DFT results

- P2STe3Y6 (C2/m, monoclinic): r2SCAN+rVV10 Y–P nearest-neighbor distance 2.75 Å, Y–S nearest-neighbor distance 2.78 Å, Y–Te nearest-neighbor distance 3.11 Å
- At3Y2 (C2/m, monoclinic): r2SCAN+rVV10 enthalpy of formation -1.08 eV atom⁻¹
- Ba2N2O11Ti6 (Cm, monoclinic): r2SCAN shifted to the HSE06 gap static refractive index n(0) 2.32, high-frequency dielectric constant ε_∞ 5.39, real part of the complex refractive index at 589 nm 2.44, zero-frequency electronic birefringence Δn(0) 0.127, optical anisotropy Δn (589 nm) 0.178, reciprocal dispersive power 15
- Bi2La4N2Se (C2/m, monoclinic): r2SCAN+rVV10 interband contribution to ε_2 at 0.5 eV 2.6, interband contribution to ε_2 at 0.75 eV 2.4, interband contribution to ε_2 at 1 eV 3.5, interband contribution to ε_2 at 1.25 eV 3.8, interband contribution to ε_2 at 1.5 eV 3.1, interband contribution to ε_2 at 2 eV 3.7
- Nb3Ru3Ta2 (R3m, rhombohedral): r²SCAN Ta 5d orbital occupancy per atom 3.7, centroid of the occupied Ta 5d PDOS (E_F = 0) -3.15 eV, Nb 4d orbital occupancy per atom 4.2, centroid of the occupied Nb 4d PDOS (E_F = 0) -2.83 eV, Ru 4d orbital occupancy per atom 7.2, centroid of the occupied Ru 4d PDOS (E_F = 0) -3.45 eV
- BiCuTe2 (P2/m, monoclinic): r2SCAN+rVV10 mean Bader charge on bismuth atoms 0.80 e, mean Bader charge on copper atoms 0.23 e, mean Bader charge on tellurium atoms -0.52 e
- Y(HF)(BF4)2F (P21/m): HSE06 computed minimum vertical gap between the valence and conduction bands 10.27 eV, bandgap calculated with spin–orbit coupling (SOC) 10.25 eV
- C11H14OS (P-1, triclinic): r2SCAN+rVV10 shifted to the HSE06 gap static refractive index n(0) 1.76, high-frequency dielectric constant ε_∞ 3.08, real part of the complex refractive index at 589 nm 1.80, zero-frequency electronic birefringence Δn(0) 0.314, optical anisotropy Δn (589 nm) 0.361, reciprocal dispersive power 24